Computed values

HSE06 gives a complex of a hafnium vacancy and a lithium interstitial in monoclinic hafnia (remark: the atom fills the vacancy) a metastable (2-/3-) thermodynamic transition level above the valence band edge of 1.37 eV and a metastable (2-/3-) thermodynamic transition level below the conduction band edge of 4.32 eV.